Rh_3 on Ge(100)-(2×1) fully terminated by H at one H per dimer atom, lowest-energy motif found, surface reactions not excluded
functional: rev-vdW-DF2
remark: the same calculation in r2SCAN+rVV10 missed its lab check; an atom lies within the surface; includes the cost of raising sunken adatoms to the surface; it reacts with the surface, and a lower structure may well be missing
average adatom–adatom binding energy per atom of the cluster, isolated-adatom reference (positive = attractive): 0.96 eV

Ag_5 cluster on Mo(110) with a 1/2 ML (2×1) O overlayer in threefold hollows, putative global minimum, unreacted with the surface
functional: r2SCAN+rVV10
remark: this method missed its lab check; a larger cell may hold a lower, longer shape
average adatom–adatom binding energy per atom of the cluster, isolated-adatom reference (positive = attractive): 0.06 eV
detachment energy of one atom to an isolated adatom: -0.03 eV
ΔE per atom relative to bulk metal: 0.73 eV
average binding energy per atom of the supported cluster, free-atom reference (positive = bound): 2.45 eV